DFT results

With RPBE at r2SCAN's lattice, we obtain for the $\mathrm{S_{C}}$–$\mathrm{F_{i}}$ complex in 4H-carborundum in P6$_{3}$mc (4H polytype, charge +1, Cs symmetry) (remark: further local modes may be missing) an average F–Si bond length over 3 bonds to the defect F of 1.940 Å.